Simulation summary

Q: What does optB88-vdW give for the (110) surface of monoclinic ZrO2 [P21/c] (3.6 Å film) (remark: doubtful: it includes the strain energy of another functional's geometry)?
A: The surface energy is 1.32 J/m².
In the lab, ZrO2 (monoclinic, P21/c) shows a mean surface energy of 2.9 J/m² (surface enthalpy, hydrated surface, averaged over facets, calorimetry on nanoparticles).